Computed values

LaPO (Cmcm) was studied in r2SCAN meta-GGA, where its volume per atom equals 19 Å³ per atom.